Computed values

[r2SCAN+rVV10] tetragonal As1 Co1 Li1 [P4/nmm, tetragonal]: cell volume per atom = 13.8 Å³ per atom
[DFT-r2SCAN] tetragonal tungsten digermanide [I4/mmm, tetragonal]: cell volume per atom = 15.1 Å³ per atom
[DFT-r2SCAN] orthorhombic Nb1 Pd8 Ti1 [Pmm2, orthorhombic]: cell volume per atom = 15.0 Å³ per atom
[r2SCAN+rVV10] cubic cesium titanium(IV) iodide: cell volume per atom = 41.4 Å³ per atom